formula, case, theory, remark, result
H-decorated Σ3 (111)[1-10] STGB of BCC Mo, 1.45 solutes per nm² of boundary, RPBE, the same calculation in r2SCAN missed its lab check, "strongest-binding-site segregation energy, relative to the most stable site in bulk Mo (negative if bound) -0.88 eV"
monoclinic P21/c Hf0.5Zr0.5O2 with 6.25% cation-site Sc doping and 1.56% of O sites vacant for charge compensation, "in-plane cell vectors of the polar phase's (111) plane scaled by +2% biaxial strain, own orientation of lowest energy, one special quasi-random Hf15Zr15Sc2O63 cell", r2SCAN+rVV10, -, cell volume normalized per cation site 33.54 Å^3; mean in-plane stress (tensile positive) -2.4 GPa
amorphous InGaZnO4 of low density (4.75 g/cm³), "O atom (bonded to 2 Ga and 1 Zn; 2.83 Å from the defect) at an O vacancy holding one H (charge +1; as H on metal; the missing O was bonded to 2 In and 1 Ga; nearest metals Ga at 1.7 Å, In at 2.0 Å, In at 2.4 Å, Ga at 3.3 Å and Zn at 3.8 Å)", LAK on r2SCAN geometries, "such values missed their lab check; a learned potential made the glass; the sign means little, as η is near 1", electric quadrupole coupling constant C_Q of the O-17 nucleus -4.52 MHz
the reaction Ir(CH2CCH2)(CO)3* → Ir(CO)3* + CH2CCH2* on Ir(211), -, rev-vdW-DF2, this method puts whole depositions too far uphill, reaction energy with each species adsorbed separately -1.22 eV